Simulation summary

amorphous phase of InGaZnO₄ (270 K/ps quench), Zn atom (bonded to 4 O at 1.92 to 2.14 Å), defect-free, quenched sample 6; DFT (r2SCAN) (remark: such values missed their lab check; a learned potential made the glass); quadrupole coupling C_Q of ⁶⁷Zn 23.6 MHz; field-gradient asymmetry η 0.72
In-Ga-Zn oxide (amorphous, 1:1:2 metal atomic ratio), Zn atom (bonded to 4 O; 2.60 Å from the defect) at an O vacancy holding one H (charge -1; as H on metal; the missing O was bonded to 1 In and 2 Zn; nearest metals Zn at 1.6 Å, Zn at 1.9 Å, In at 2.0 Å, Zn at 3.0 Å and Zn at 3.1 Å); LAK on r2SCAN geometries (remark: such values missed their lab check; a learned potential made the glass; it may ionize in a larger cell; metals trap two of the electrons, and in HSE06 such forms are almost never as stable as charge +1); quadrupole coupling C_Q of ⁶⁷Zn 28.3 MHz